Computed values

hexagonal NbSi2 (space group P6222), Al diffusing interstitially by r²SCAN => magnetic moment of Al in the lowest-energy state 0 μB, ΔV_rel (ground state) 20.0 Å3, nearest aluminum-silicon separation in the lowest-energy state 2.28 angstrom, nearest aluminum-niobium separation in the lowest-energy state 2.52 angstrom